Computed values

ZrC (Fm-3m), O_i diffusion, O_C at rest (C ejected), p(H2O) = p(H2) = 1 bar, infinite dilution, compound formation suppressed by r²SCAN+rVV10 + harmonic transition-state theory on rescaled r²SCAN geometries and vibrations (remark: not checked against measurements; reaching this path from the most stable site may cost more) => log₁₀ of the permeability Φ (atoms m⁻¹ s⁻¹) at 100 °C -22.9, log₁₀ of the permeability Φ (atoms m⁻¹ s⁻¹) at 400 °C -3.5, log₁₀ of the permeability Φ (atoms m⁻¹ s⁻¹) at 800 °C 5.6
TiTaN2 (I41/amd), O_i diffusion, kick-out path with O replacing lattice N, fastest axis [001], O2 pressure of 1 bar, dilute limit, compound formation neglected by r²SCAN+rVV10 + harmonic transition-state theory on rescaled r²SCAN geometries and vibrations (remark: not checked against measurements; the real crystal is probably full of vacancies, unlike this ideal one; one saddle of the network is mostly a move of host atoms, with an assumed prefactor) => log₁₀ of the permeability Φ (atoms m⁻¹ s⁻¹) at 100 °C -7.2, log₁₀ of the permeability Φ (atoms m⁻¹ s⁻¹) at 400 °C 3.8, log₁₀ of the permeability Φ (atoms m⁻¹ s⁻¹) at 800 °C 8.9
RuSi (Pm-3m), Br_i diffusion, kick-out path with Br replacing Si, in 1 bar HBr + 1 bar H2, treated as a dilute solid solution with no compound precipitation by r²SCAN + harmonic transition-state theory (remark: not checked against measurements; the small cell strains the interstitial, raising its energy; the small cell strains the saddle, raising its energy; one saddle of the network is mostly a move of host atoms, with an assumed prefactor; the barrier differs much at the rougher settings that chose the path) => log₁₀ of the permeability Φ (atoms m⁻¹ s⁻¹) at 100 °C -153.3, log₁₀ of the permeability Φ (atoms m⁻¹ s⁻¹) at 400 °C -77.3, log₁₀ of the permeability Φ (atoms m⁻¹ s⁻¹) at 800 °C -42.0
Nb2N (P-31m), Cl migration by the interstitial mechanism, at rest Cl takes a site of N and pushes that atom out, in the fastest direction, within the (001) plane, under 1 bar of Cl2, as if the solution stayed dilute and no compound formed by r²SCAN + harmonic transition-state theory (remark: not checked against measurements; the lowest interstitial has a host atom off its site, which may take a high barrier to reach; in the undisturbed crystal it would dissolve less, bind to vacancies more strongly and perhaps move faster; the small cell strains the saddle, raising its energy; reaching this path from the most stable site may cost more) => log₁₀ of the permeability Φ (atoms m⁻¹ s⁻¹) at 100 °C -46.5, log₁₀ of the permeability Φ (atoms m⁻¹ s⁻¹) at 400 °C -18.3, log₁₀ of the permeability Φ (atoms m⁻¹ s⁻¹) at 800 °C -5.2
Ta (Im-3m), B migration by the interstitial mechanism, under 1 bar each of B2H6 and H2, as if the solution stayed dilute and no compound formed by RPBE + harmonic transition-state theory on rescaled r²SCAN geometries and vibrations (remark: the same calculation in r2SCAN missed its lab check on diffusivities; beyond the dilute limit, so only a formal value) => log₁₀ of the permeability Φ (atoms m⁻¹ s⁻¹) at 100 °C 15.1, log₁₀ of the permeability Φ (atoms m⁻¹ s⁻¹) at 400 °C 20.7, log₁₀ of the permeability Φ (atoms m⁻¹ s⁻¹) at 800 °C 23.4
Ta2N (P-31m), B_i diffusion, B replacing N at rest, the N atom expelled, fastest in-plane direction of (001), 1 bar B2H6 + 1 bar H2, ideal dilute solution, no compound phase by PBEsol + harmonic transition-state theory on rescaled r²SCAN geometries and vibrations (remark: not checked against measurements; the lowest interstitial has a host atom off its site, which may take a high barrier to reach; in the undisturbed crystal it would dissolve less, bind to vacancies more strongly and perhaps move faster; reaching this path from the most stable site may cost more; beyond the dilute limit, so only a formal value) => log₁₀ of the permeability Φ (atoms m⁻¹ s⁻¹) at 100 °C -13.6, log₁₀ of the permeability Φ (atoms m⁻¹ s⁻¹) at 400 °C 4.6, log₁₀ of the permeability Φ (atoms m⁻¹ s⁻¹) at 800 °C 13.1
CoAl (Pm-3m), He migration by the interstitial mechanism, under 1 bar of He, as if the solution stayed dilute and no compound formed by RPBE + harmonic transition-state theory on rescaled r²SCAN geometries and vibrations (remark: not checked against measurements; run without spin, though r2SCAN would give the crystal moments; the barrier differs much at the rougher settings that chose the path) => log₁₀ of the permeability Φ (atoms m⁻¹ s⁻¹) at 100 °C -62.6, log₁₀ of the permeability Φ (atoms m⁻¹ s⁻¹) at 400 °C -27.2, log₁₀ of the permeability Φ (atoms m⁻¹ s⁻¹) at 800 °C -10.7
CoSi (P213), Cl_i diffusion, p(HCl) = p(H2) = 1 bar, assuming a dilute solution and no compound formation by r²SCAN + harmonic transition-state theory (remark: not checked against measurements; the small cell strains the interstitial, raising its energy; the small cell strains the saddle, raising its energy; one saddle of the network is mostly a move of host atoms, with an assumed prefactor; an unconverged hop may be higher; a lower path may have been missed) => log₁₀ of the permeability Φ (atoms m⁻¹ s⁻¹) at 100 °C -126.5, log₁₀ of the permeability Φ (atoms m⁻¹ s⁻¹) at 400 °C -63.0, log₁₀ of the permeability Φ (atoms m⁻¹ s⁻¹) at 800 °C -33.5
RhAl (Pm-3m), I_i diffusion, p(HI) = p(H2) = 1 bar, assuming a dilute solution and no compound formation by r²SCAN+rVV10 + harmonic transition-state theory on rescaled r²SCAN geometries and vibrations (remark: not checked against measurements; the small cell strains the interstitial, raising its energy; the small cell strains the saddle, raising its energy) => log₁₀ of the permeability Φ (atoms m⁻¹ s⁻¹) at 100 °C -163.3, log₁₀ of the permeability Φ (atoms m⁻¹ s⁻¹) at 400 °C -83.1, log₁₀ of the permeability Φ (atoms m⁻¹ s⁻¹) at 800 °C -45.8
Ni3Al (Pm-3m), P_i diffusion, P displaces a lattice Ni atom and takes its site en route, P2 pressure of 1 bar, dilute-solution approximation, compound formation neglected by r²SCAN + harmonic transition-state theory (remark: not checked against measurements; run without spin, though r2SCAN would give the crystal moments) => log₁₀ of the permeability Φ (atoms m⁻¹ s⁻¹) at 400 °C 8.4, log₁₀ of the permeability Φ (atoms m⁻¹ s⁻¹) at 800 °C 11.9
Al3Sc (Pm-3m), P_i diffusion, p(PH3) = p(H2) = 1 bar, assuming a dilute solution and no compound formation by RPBE + harmonic transition-state theory on rescaled r²SCAN geometries and vibrations (remark: not checked against measurements) => log₁₀ of the permeability Φ (atoms m⁻¹ s⁻¹) at 400 °C -2.3
PtAl2 (Fm-3m), B migration by the interstitial mechanism, at rest B takes a site of Pt and pushes that atom out, under 1 bar each of B2H6 and H2, as if the solution stayed dilute and no compound formed by r²SCAN + harmonic transition-state theory (remark: not checked against measurements; the lowest interstitial has a host atom off its site, which may take a high barrier to reach; in the undisturbed crystal it would dissolve less, bind to vacancies much more strongly and perhaps move faster; reaching this path from the most stable site may cost more; beyond the dilute limit, so only a formal value) => log₁₀ of the permeability Φ (atoms m⁻¹ s⁻¹) at 800 °C 15.2
Ag (Fm-3m), C_i diffusion, p(CH4) = p(H2) = 1 bar, assuming a dilute solution and no compound formation by RPBE + harmonic transition-state theory on rescaled r²SCAN geometries and vibrations (remark: the same calculation in r2SCAN missed its lab check on diffusivities) => log₁₀ of the permeability Φ (atoms m⁻¹ s⁻¹) at 100 °C -50.5, log₁₀ of the permeability Φ (atoms m⁻¹ s⁻¹) at 400 °C -15.0, log₁₀ of the permeability Φ (atoms m⁻¹ s⁻¹) at 800 °C 1.6
Ru2Al3 (I4/mmm), B_i diffusion, highest-D direction, (001) in-plane, exposed to B2H6 and H2 each at 1 bar, Henrian behavior and no compound precipitation assumed by r²SCAN+rVV10 + harmonic transition-state theory on rescaled r²SCAN geometries and vibrations (remark: not checked against measurements) => log₁₀ of the permeability Φ (atoms m⁻¹ s⁻¹) at 100 °C -9.1
TiSi2 (Cmcm), S migration by the interstitial mechanism, on the way S takes a site of Si and pushes that atom out, in the fastest direction, along [001], under 1 bar of S2, as if the solution stayed dilute and no compound formed by RPBE + harmonic transition-state theory on rescaled r²SCAN geometries and vibrations (remark: not checked against measurements; an unconverged hop may be higher) => log₁₀ of the permeability Φ (atoms m⁻¹ s⁻¹) at 100 °C -49.9, log₁₀ of the permeability Φ (atoms m⁻¹ s⁻¹) at 400 °C -19.9, log₁₀ of the permeability Φ (atoms m⁻¹ s⁻¹) at 800 °C -5.9
Ni (Fm-3m), Br_i diffusion, FM, p(HBr) = p(H2) = 1 bar, dilute limit assumed, compound formation neglected by r²SCAN + harmonic transition-state theory on rescaled RPBE geometries and vibrations (remark: not checked against measurements; the small cell strains the interstitial, raising its energy; the small cell strains the saddle, raising its energy; this functional tends to overestimate metals' moments) => log₁₀ of the permeability Φ (atoms m⁻¹ s⁻¹) at 100 °C -89.8, log₁₀ of the permeability Φ (atoms m⁻¹ s⁻¹) at 400 °C -42.2, log₁₀ of the permeability Φ (atoms m⁻¹ s⁻¹) at 800 °C -20.1
Ti5Si3 (P63/mcm), H migration by the interstitial mechanism, no tunneling, in the fastest direction, along [001], under 1 bar of H2, as if the solution stayed dilute and no compound formed by RPBE + harmonic transition-state theory on rescaled r²SCAN geometries and vibrations (remark: not checked against measurements) => log₁₀ of the permeability Φ (atoms m⁻¹ s⁻¹) at 800 °C 18.7
Ta2AlC (P63/mmc), F_i diffusion, fastest direction, in the (001) plane, at 1 bar F2, assuming a dilute solution and no compound formation by r²SCAN+rVV10 + harmonic transition-state theory on rescaled r²SCAN geometries and vibrations (remark: not checked against measurements; one saddle of the network is mostly a move of host atoms, with an assumed prefactor; beyond the dilute limit, so only a formal value) => log₁₀ of the permeability Φ (atoms m⁻¹ s⁻¹) at 100 °C 30.0, log₁₀ of the permeability Φ (atoms m⁻¹ s⁻¹) at 400 °C 24.7, log₁₀ of the permeability Φ (atoms m⁻¹ s⁻¹) at 800 °C 22.3
NiSi (Pnma), I_i diffusion, in its stable configuration I displaces Si and occupies its site, along [010], where diffusion is fastest, HI and H2 partial pressures of 1 bar each, dilute limit assumed, compound formation neglected by r²SCAN+rVV10 + harmonic transition-state theory on rescaled r²SCAN geometries and vibrations (remark: not checked against measurements; the lowest interstitial has a host atom off its site, which may take a high barrier to reach; the small cell strains the interstitial, raising its energy; the small cell strains the saddle, raising its energy; one saddle of the network is mostly a move of host atoms, with an assumed prefactor) => log₁₀ of the permeability Φ (atoms m⁻¹ s⁻¹) at 100 °C -105.6, log₁₀ of the permeability Φ (atoms m⁻¹ s⁻¹) at 400 °C -51.1, log₁₀ of the permeability Φ (atoms m⁻¹ s⁻¹) at 800 °C -25.8
Mo2C (Pbcn), O_i diffusion, ∥ [001] (fastest axis), P_O2 = 1 bar, hypothetical dilute solid solution with no compound formed by r²SCAN + harmonic transition-state theory (remark: not checked against measurements; the lowest interstitial has a host atom off its site, which may take a high barrier to reach; in the undisturbed crystal it would dissolve less, bind to vacancies more strongly and perhaps move faster; reaching this path from the most stable site may cost more) => log₁₀ of the permeability Φ (atoms m⁻¹ s⁻¹) at 800 °C 15.4
ZrN (Fm-3m), S_i diffusion, S_N at rest (N ejected), p(H2S) = p(H2) = 1 bar, infinite dilution, compound formation suppressed by PBEsol + harmonic transition-state theory on rescaled r²SCAN geometries and vibrations (remark: not checked against measurements; the lowest interstitial has a host atom off its site, which may take a high barrier to reach; in the undisturbed crystal it would dissolve less, bind to vacancies much more strongly and perhaps move faster; the small cell strains the interstitial, raising its energy; the small cell strains the saddle, raising its energy; a lower path may have been missed) => log₁₀ of the permeability Φ (atoms m⁻¹ s⁻¹) at 100 °C -100.0, log₁₀ of the permeability Φ (atoms m⁻¹ s⁻¹) at 400 °C -46.7, log₁₀ of the permeability Φ (atoms m⁻¹ s⁻¹) at 800 °C -21.8
TaN (P-6m2), P_i diffusion, P replacing N at rest, the N atom expelled, fastest in-plane direction of (001), 1 bar PH3 + 1 bar H2, ideal dilute solution, no compound phase by PBEsol + harmonic transition-state theory on rescaled r²SCAN geometries and vibrations (remark: not checked against measurements; the small cell strains the interstitial, raising its energy; the small cell strains the saddle, raising its energy; a lower path may have been missed) => log₁₀ of the permeability Φ (atoms m⁻¹ s⁻¹) at 100 °C -118.5, log₁₀ of the permeability Φ (atoms m⁻¹ s⁻¹) at 400 °C -55.4, log₁₀ of the permeability Φ (atoms m⁻¹ s⁻¹) at 800 °C -26.1
Al (Fm-3m), P_i diffusion, p(P2) = 1 bar, dilute-solution approximation, compound formation neglected by RPBE + harmonic transition-state theory on rescaled r²SCAN geometries and vibrations (remark: not checked against measurements; the barrier differs much at the rougher settings that chose the path) => log₁₀ of the permeability Φ (atoms m⁻¹ s⁻¹) at 100 °C -5.9, log₁₀ of the permeability Φ (atoms m⁻¹ s⁻¹) at 400 °C 4.4, log₁₀ of the permeability Φ (atoms m⁻¹ s⁻¹) at 800 °C 9.3
TiAl (P4/mmm), He_i diffusion, in a 1 bar helium atmosphere, along [001] where transport is fastest, solute assumed to remain dilute and form no compounds by RPBE + harmonic transition-state theory on rescaled r²SCAN geometries and vibrations (remark: not checked against measurements; run without spin, though r2SCAN would give the crystal moments) => log₁₀ of the permeability Φ (atoms m⁻¹ s⁻¹) at 100 °C -35.9, log₁₀ of the permeability Φ (atoms m⁻¹ s⁻¹) at 400 °C -12.5, log₁₀ of the permeability Φ (atoms m⁻¹ s⁻¹) at 800 °C -1.7